First-principles data

[DFT (r2SCAN)] F-decorated asymmetric Σ75 (3 -4 0)/(2 -11 10) grain boundary (52.2°) in bcc W, lowest-energy configuration found, 2.66 solute atoms/nm² (remark: not checked against measurements; the solute changed the boundary's structure): average segregation energy per solute atom (reference: most stable site in bulk W, negative if bound) = -4.40 eV